{"formula": "CO2", "sg": "Pnma", "xc": "an optimally tuned hybrid", "calculated band gap [eV]": 11.8}
{"formula": "BaCu2SnSeS3", "sg": "Ama2", "xc": "DFT-r2SCAN", "calculated band gap [eV]": 1.1, "experiment": "BaCu2SnSeS3 (P31): band gap = 1.8 eV"}
{"formula": "Hg4Mg3S13Si3", "sg": "P-43n", "xc": "DFT-HSE06", "calculated band gap [eV]": 1.9}
{"formula": "Mg3Hg2Be5F20", "sg": "Fddd", "xc": "DFT-HSE06", "calculated band gap [eV]": 6.2}
{"formula": "O5Sm2Ti", "sg": "Pnma", "xc": "DFT-HSE06", "remark": "4f levels left out", "calculated band gap [eV]": 5.2, "experiment": "O5Sm2Ti (Pnma): optical gap = 4.7 eV (film, 298 K, oxidised Sm/TiO2 bilayer on quartz, Tauc plot)"}
{"formula": "LiMg2S8TlZn4", "sg": "P-4", "xc": "DFT-HSE06", "calculated band gap [eV]": 2.6}
{"formula": "O4Pd3Tl", "sg": "Fm-3m", "xc": "DFT-HSE06", "calculated band gap [eV]": 2.6}
{"formula": "lead bromide iodide", "sg": "Pca2_1", "xc": "HSE06+D3", "calculated band gap [eV]": 3.0}
{"formula": "Cu2Te4W", "sg": "P-42c", "xc": "DFT-HSE06", "calculated band gap [eV]": 0.8}
{"formula": "Ca36N12SnTe17", "sg": "C2", "xc": "DFT-r2SCAN", "calculated band gap [eV]": 0.5}
{"formula": "AgInMg2Te4", "sg": "I-42m", "xc": "DFT-HSE06", "calculated band gap [eV]": 2.1}
{"formula": "In2Li3Pt2Y", "sg": "R-3m", "xc": "DFT-r2SCAN", "calculated band gap [eV]": 0.0}